When the (0001) surface of Dy3Co11B4 in P6/mmm is calculated with the study of adsorption in BEEF-vdW (on RPBE's structures), the standard deviation of the nitrogen adsorption energy over the BEEF-vdW ensemble is 0.31 eV.